First-principles data

Task: estimate the ωB97M-V/SMD//B3LYP-D4 with no outer waters result for [Ba(C$_{2}$O$_{4}$)(H$_{2}$O)$_{8}$](aq) (tricapped trigonal prismatic, singlet, ligand bound by 1 carboxyl O; ligand, in any protonation state: oxalate).
Answer: Ba IAO atomic charge 1.82 e, intrinsic atomic orbital charge on the oxalate ligand -1.77 e, IAO charge per coordinated H2O (avg.) -0.01 e and IAO charge on the most positive H 0.422 e

Task: estimate the ωB97M-V/SMD//B3LYP-D4 with no outer waters result for [BaF(OH)(H$_{2}$O)$_{7}$](aq) (distorted tricapped trigonal prismatic, singlet).
Answer: Ba IAO atomic charge 1.84 e, F ligand charge (IAO) -0.80 e, IAO charge per coordinated H2O (avg.) -0.03 e, q$_{IAO}$(OH ligand) -0.82 e and IAO charge on the most positive H 0.423 e

Task: estimate the ωB97M-V/SMD//B3LYP-D4 with no outer waters result for aqueous-phase [Ba(NH$_{3}$)(H$_{2}$O)$_{8}$]2+ (capped square antiprismatic, singlet).
Answer: Ba IAO atomic charge 1.82 e, intrinsic atomic orbital charge on the ammonia ligand 0.03 e, IAO charge per coordinated H2O (avg.) 0.02 e and IAO charge on the most positive H 0.423 e

Q: What does ωB97M-V/SMD//B3LYP-D4 with no outer waters give for aqueous [BaCl(OH)(H2O)7] (distorted tricapped trigonal prismatic, singlet)?
A: The Ba IAO atomic charge is 1.82 e, the Cl ligand charge (IAO) is -0.86 e, the IAO charge per coordinated H2O (avg.) is -0.05 e, the q$_{IAO}$(OH ligand) is -0.59 e and the IAO charge on the most positive H is 0.424 e.